zinc dichloride (ZnCl2) (R-3m, no. 166) | rev-vdW-DF2 | Voigt–Reuss–Hill shear modulus 13.39 GPa | modulus of elasticity (Hill average) 34.63 GPa | C11 77.25 GPa | C12 30.61 GPa | C13 10.23 GPa
BeCdHgSe3 (Cm) | DFT-PBEsol | bulk modulus B 58 GPa
Rh3Zr2Hf (Immm, no. 71) | OFR2 | DOS near EF (about ±0.2 eV) 0.457 states/eV per atom
Ag3K3SbAs (R3m, no. 160), pressurized to 3 GPa | evGW0@PBEsol | computed energy band gap 1.51 eV